{"compound": "Y-Al compound Y₂Al", "space_group": "Pnma", "system": "structure optimized with r2SCAN, axes chosen so that c > a > b", "method": "PBEsol", "ballistic-limit conductance per cross-sectional area, current crossing the (001) plane [×10¹⁵ S/m²]": 0.334, "ballistic-limit conductance per cross-sectional area, current crossing the (100) plane [×10¹⁵ S/m²]": 0.314, "ballistic-limit conductance per cross-sectional area, current crossing the (010) plane [×10¹⁵ S/m²]": 0.260, "ballistic-limit conductance per cross-sectional area, current crossing the (110) plane [×10¹⁵ S/m²]": 0.286, "ballistic-limit conductance per cross-sectional area, current crossing the (101) plane [×10¹⁵ S/m²]": 0.304, "ballistic-limit conductance per cross-sectional area, current crossing the (011) plane [×10¹⁵ S/m²]": 0.290}
{"compound": "CaNiGeH", "space_group": "P4/nmm", "system": "r2SCAN structure", "method": "HSE06", "ballistic-limit conductance per cross-sectional area, current crossing the (001) plane [×10¹⁵ S/m²]": 0.0611, "ballistic-limit conductance per cross-sectional area, current crossing the (100) plane [×10¹⁵ S/m²]": 0.606, "ballistic-limit conductance per cross-sectional area, current crossing the (110) plane [×10¹⁵ S/m²]": 0.576, "ballistic-limit conductance per cross-sectional area, current crossing the (101) plane [×10¹⁵ S/m²]": 0.548, "ballistic-limit conductance per cross-sectional area, current crossing the (111) plane [×10¹⁵ S/m²]": 0.547}
{"compound": "Ca2Ag7", "space_group": "Cmcm", "system": "r2SCAN structure, axes b < a < c", "method": "r2SCAN", "ballistic-limit conductance per cross-sectional area, current crossing the (111) plane [×10¹⁵ S/m²]": 0.435}
{"compound": "Zr-Al compound Zr₄Al₃", "space_group": "P6/mmm", "method": "RPBE", "remark": "not checked against measurements", "ballistic-limit conductance per cross-sectional area, current crossing the (0001) plane [×10¹⁵ S/m²]": 0.498, "ballistic-limit conductance per cross-sectional area, current crossing the (101̄0) plane [×10¹⁵ S/m²]": 0.341, "ballistic-limit conductance per cross-sectional area, current crossing the (112̄0) plane [×10¹⁵ S/m²]": 0.337, "ballistic-limit conductance per cross-sectional area, current crossing the (101̄1) plane [×10¹⁵ S/m²]": 0.477, "mean ballistic G/A, averaged over all planes [×10¹⁵ S/m²]": 0.435}
{"compound": "CaBe2Ge2-type YIr₂Si₂", "system": "r2SCAN-relaxed structure", "method": "r2SCAN with spin–orbit coupling", "ballistic-limit conductance per cross-sectional area, current crossing the (001) plane [×10¹⁵ S/m²]": 0.241, "ballistic-limit conductance per cross-sectional area, current crossing the (100) plane [×10¹⁵ S/m²]": 0.542, "ballistic-limit conductance per cross-sectional area, current crossing the (110) plane [×10¹⁵ S/m²]": 0.521, "ballistic-limit conductance per cross-sectional area, current crossing the (101) plane [×10¹⁵ S/m²]": 0.523, "ballistic-limit conductance per cross-sectional area, current crossing the (111) plane [×10¹⁵ S/m²]": 0.509}
{"compound": "zirconium thallium carbide (Zr₂TlC)", "space_group": "P6₃/mmc", "system": "r2SCAN-relaxed structure", "method": "r2SCAN with spin–orbit coupling", "ballistic-limit conductance per cross-sectional area, current crossing the (0001) plane [×10¹⁵ S/m²]": 0.137, "ballistic-limit conductance per cross-sectional area, current crossing the (101̄0) plane [×10¹⁵ S/m²]": 0.420, "ballistic-limit conductance per cross-sectional area, current crossing the (112̄0) plane [×10¹⁵ S/m²]": 0.403, "ballistic-limit conductance per cross-sectional area, current crossing the (101̄1) plane [×10¹⁵ S/m²]": 0.414}
{"compound": "Al-Ni-Sc compound Al₂NiSc", "space_group": "Cmcm", "system": "relaxed using the r2SCAN functional, a the shortest axis and b the longest", "method": "HSE06", "ballistic-limit conductance per cross-sectional area, current crossing the (111) plane [×10¹⁵ S/m²]": 0.521}
{"compound": "yttrium gold silicide (YAuSi)", "space_group": "P6₃/mmc", "system": "r2SCAN-relaxed structure", "method": "PBEsol", "ballistic-limit conductance per cross-sectional area, current crossing the (0001) plane [×10¹⁵ S/m²]": 0.441, "ballistic-limit conductance per cross-sectional area, current crossing the (101̄0) plane [×10¹⁵ S/m²]": 0.370, "ballistic-limit conductance per cross-sectional area, current crossing the (112̄0) plane [×10¹⁵ S/m²]": 0.364, "ballistic-limit conductance per cross-sectional area, current crossing the (101̄1) plane [×10¹⁵ S/m²]": 0.385}